DFT results

1. monoclinic In2Al2Te5S (Cm): MACE-MPA-0+D3(BJ) (machine-learned potential) formation energy -0.37 eV per atom